Crystal	Symmetry	Functional	Remark	Hill-averaged shear modulus GH [GPa]	Young's modulus (Voigt–Reuss–Hill average) [GPa]	Second-order elastic constant C11 [GPa]	Second-order elastic constant C12 [GPa]	Second-order elastic constant C13 [GPa]	Second-order elastic constant C33 [GPa]
HgZnSeTe	R3m	RPBE	doubtful	14.08	37.56	60.89	29.29	23.04	67.03